formula	system	method	remark	result
atomic N on the Mo/Si-terminated tetragonal MoSi2(110) surface	9.3 N/nm² adlayer (5 per cell), weakest-bound atom in its most stable position, in the presence of the other adatoms	rev-vdW-DF2	the layer reconstructs the surface, and other reconstructions may be lower; metastable, as a structure with another adatom moved lies lower	lowest of the three vibrational frequencies of N (host atoms fixed) 371 cm⁻¹; N local vibrational mode (LVM) frequency, middle of three, host frozen 455 cm⁻¹; frequency ν of the stiffest of the three localized N modes with the host held fixed 943 cm⁻¹
atomic N on the Sc-terminated ScSi(010) surface	axes c < a < b, the most weakly bound atom of an adsorbed layer of 5.2 N atoms/nm² (3 per cell), with the others left on the surface, most stable site	rev-vdW-DF2	-	lowest of the three vibrational frequencies of N (host atoms fixed) 309 cm⁻¹; N local vibrational mode (LVM) frequency, middle of three, host frozen 373 cm⁻¹; frequency ν of the stiffest of the three localized N modes with the host held fixed 609 cm⁻¹
an extra N atom in amorphous Ru37Ta37N26	in one cell, at the most stable site, with nearby atoms Ru 2.00, Ta 2.04, Ta 2.05, Ta 2.06 Å away	DFT (r2SCAN)	a learned potential made the glass	lowest of the three N vibrational frequencies with host atoms fixed 483 cm⁻¹; vibrational wavenumber of N in the frozen host (intermediate of three modes) 571 cm⁻¹; frequency of the highest of three localized N vibrations with the host held fixed 634 cm⁻¹
atomic N adsorbate on the Al-terminated NiAl (100) facet	10.6 N/nm² adlayer (7 per cell), weakest-bound atom in its most stable position, in the presence of the other adatoms	rev-vdW-DF2	-	lowest of the three vibrational frequencies of N (host atoms fixed) 331 cm⁻¹; N local vibrational mode (LVM) frequency, middle of three, host frozen 613 cm⁻¹; frequency ν of the stiffest of the three localized N modes with the host held fixed 714 cm⁻¹